Simulation summary

a-InGaZnO4 (cooling rate 270 K/ps), In atom (with a share of the trapped electrons; neighbours O at 2.08, 2.10 and 2.23 Å; nearest metal Zn at 2.66 Å; 1.57 Å from the defect) at an O vacancy holding one H (charge -1; as H on metal; the missing O was bonded to 1 In and 3 Zn; nearest metals In at 1.6 Å, In at 1.8 Å, Zn at 2.0 Å, Zn at 3.6 Å and In at 3.9 Å) / r2SCAN (remark: not checked against measurements; a learned potential made the glass; metals trap two of the electrons, and in HSE06 such forms are almost never as stable as charge +1; includes a lasting rearrangement of the glass; without the cell's charged background, about 0.2 eV higher per unit of positive charge; with the core hole its sign may differ) / initial-state In 1s binding-energy shift (relative to its element's mean in the defect-free film) 0.93 eV / initial-state In 1s binding-energy shift (relative to the same atom without the defect) 0.83 eV